## Ti4As3 [I-43d]
DFT-LDA results
mean density of states in a window of roughly ±0.4 eV centred on EF: 0.829 states/eV per atom

## YMn2Si2 [I4/mmm], chromium-on-manganese substitution, 1 in every 10 substituted
SCAN+rVV10 results
mean density of states in a window of roughly ±0.4 eV centred on EF: 0.517 states/eV per atom
spin polarisation in the vicinity of the Fermi level: -29.93 %
net spin magnetic moment per cell: 21.44 Bohr magnetons
largest local spin magnetic moment μ_spin: 2.410 Bohr magnetons

## rock-salt ScSe [Fm-3m], Lu substituting for Sc, 1 in 16
GGA-PBEsol results
mean density of states in a window of roughly ±0.4 eV centred on EF: 0.611 states/eV per atom

## Cu3AsSe4 [I-42m], cadmium-on-copper substitution (site 1 of 2), x_Cd = 6.67%
GGA-PBEsol results
remark: doubtful: the average over energy may be far from the value at the Fermi level itself, and can even change the other way
mean density of states in a window of roughly ±0.4 eV centred on EF: 0.385 states/eV per atom

## MoWPd2Pt2 [Pmm2]
r2SCAN meta-GGA results
mean density of states in a window of roughly ±0.4 eV centred on EF: 0.560 states/eV per atom
mixing enthalpy with respect to Pmmn MoWPt4 and Pmmn MoWPd4: -24.91 meV per atom

## VWPt6 [P-6m2], Au substituting for Pt (site 2 of 2), 1 in 18
HSE06 hybrid DFT results
mean density of states in a window of roughly ±0.4 eV centred on EF: 0.379 states/eV per atom

## Rh4NiZnIn2 [P4/mmm], neutral missing rhodium atom, supercell of 32 atoms
r2SCAN meta-GGA results
mean density of states in a window of roughly ±0.4 eV centred on EF: 0.499 states/eV per atom
spin polarisation in the vicinity of the Fermi level: -35.02 %
net spin magnetic moment per cell: 7.34 Bohr magnetons
largest local spin magnetic moment μ_spin: 1.133 Bohr magnetons

## Ca2Co3O8 [C2/m], fluorine-on-oxygen substitution (site 1 of 3), 1 in every 16 substituted
r2SCAN+rVV10 results
mean density of states in a window of roughly ±0.4 eV centred on EF: 0.268 states/eV per atom
spin polarisation in the vicinity of the Fermi level: -89.62 %
net spin magnetic moment per cell: 5 Bohr magnetons
largest local spin magnetic moment μ_spin: 0.717 Bohr magnetons

## Nb8N [P42/mnm], titanium-on-niobium substitution (14-fold site), 1 in every 32 substituted
AM05 results
mean density of states in a window of roughly ±0.4 eV centred on EF: 0.943 states/eV per atom

## Ta2AlC MAX phase [P63/mmc], iridium-on-tantalum substitution, 1 in every 16 substituted
r2SCAN+rVV10 results
mean density of states in a window of roughly ±0.4 eV centred on EF: 0.338 states/eV per atom

## Ca5Ir3O12 [P-62m], selenium-on-oxygen substitution (4-fold site), 1 in every 24 substituted
HISS results
mean density of states in a window of roughly ±0.4 eV centred on EF: 0.181 states/eV per atom

## Na2AgPbCl6 [R3]
MS-PBEl results
mean density of states in a window of roughly ±0.4 eV centred on EF: 0.273 states/eV per atom

## TaWCr2 [Fm-3m], vanadium-on-chromium substitution, 1 in every 16 substituted
HSE06 hybrid DFT results
mean density of states in a window of roughly ±0.4 eV centred on EF: 0.534 states/eV per atom

## U2MoWN8 [I4/mmm]
PBEsol+SOC results
mean density of states in a window of roughly ±0.4 eV centred on EF: 0.538 states/eV per atom

## 2H-NbS2 [P63/mmc]
BEEF-vdW results
mean density of states in a window of roughly ±0.4 eV centred on EF: 0.733 states/eV per atom

## Y4InSnC2 [P-6m2], germanium-on-indium substitution, 1 in every 4 substituted
r2SCAN meta-GGA results
mean density of states in a window of roughly ±0.4 eV centred on EF: 0.359 states/eV per atom

## Nb4O5 [P42/nmc], nitrogen-on-oxygen substitution (site 1 of 2), x_N = 5%
HSE06 hybrid DFT results
mean density of states in a window of roughly ±0.4 eV centred on EF: 0.203 states/eV per atom

## SrHf3N4 [P63/mmc], P substituting for N (6-fold site), 1 in 24
r2SCAN+rVV10 results
mean density of states in a window of roughly ±0.4 eV centred on EF: 0.230 states/eV per atom

## Sr4TaTi3O12 [Im-3m], neutral titanium-on-strontium antisite, supercell of 40 atoms
r2SCAN meta-GGA results
mean density of states in a window of roughly ±0.4 eV centred on EF: 0.337 states/eV per atom

## Nb5Se4 [I4/m], hafnium-on-niobium substitution (12-fold site), 1 in every 15 substituted
MS-B86bl results
mean density of states in a window of roughly ±0.4 eV centred on EF: 0.539 states/eV per atom

## SrIr2SnSb [P4/nmm]
HSE06 hybrid DFT results
mean density of states in a window of roughly ±0.4 eV centred on EF: 0.433 states/eV per atom
modulus of rigidity (Hill average): 41.90 GPa
Young's modulus (Voigt–Reuss–Hill average): 113.1 GPa
single-crystal elastic constant C11: 154.7 GPa
single-crystal elastic constant C12: 106.1 GPa
single-crystal elastic constant C13: 104.1 GPa

## Sb5Se8 [F-43m], chlorine-on-selenium substitution (3-fold site), 1 in every 32 substituted
r2SCAN meta-GGA results
remark: doubtful: the cells may differ in a second way, such as a distortion that only some of them made, so their differences needn't come from the stated change
mean density of states in a window of roughly ±0.4 eV centred on EF: 0.307 states/eV per atom

## La8As3Se5 [R-3m], iodine-on-selenium substitution (site 1 of 3), 1 in every 10 substituted
GGA-PBEsol results
mean density of states in a window of roughly ±0.4 eV centred on EF: 0.497 states/eV per atom

## Ni2ZnPb4 [C2/m]
r2SCAN+rVV10 results
mean density of states in a window of roughly ±0.4 eV centred on EF: 0.448 states/eV per atom

## TiRh2Al8 [Immm], neutral missing aluminum atom (next to 8 Al, 2 Rh and 2 Ti), supercell of 33 atoms
HSE06 hybrid DFT results
mean density of states in a window of roughly ±0.4 eV centred on EF: 0.331 states/eV per atom

## In6Sn [R-3], aluminum-on-tin substitution, 1 in every 5 substituted
HSE06 hybrid DFT results
remark: doubtful
mean density of states in a window of roughly ±0.4 eV centred on EF: 0.469 states/eV per atom

## Sc4CoPd2Zn [R-3m], neutral missing cobalt atom, supercell of 32 atoms
r2SCAN+rVV10 results
mean density of states in a window of roughly ±0.4 eV centred on EF: 0.644 states/eV per atom

## Pd15AuIn4 [P4/mmm], neutral Pd vacancy (site 5 of 6), 40-atom cell
r2SCAN-L results
mean density of states in a window of roughly ±0.4 eV centred on EF: 0.779 states/eV per atom

## Ta4Nb2TiC7 [Cm], neutral missing carbon atom (site 7 of 7), supercell of 42 atoms
r2SCAN+rVV10+SOC results
mean density of states in a window of roughly ±0.4 eV centred on EF: 0.336 states/eV per atom

## HfCo2Ga [P63/mmc]
GGA-PBEsol results
mean density of states in a window of roughly ±0.4 eV centred on EF: 1.187 states/eV per atom

## La2Cu3AuAs4 [C222]
GGA-PBEsol results
mean density of states in a window of roughly ±0.4 eV centred on EF: 0.241 states/eV per atom

## InGa3AsSb3 [R3m], neutral H interstitial, 32-atom cell
r2SCAN meta-GGA results
mean density of states in a window of roughly ±0.4 eV centred on EF: 0.112 states/eV per atom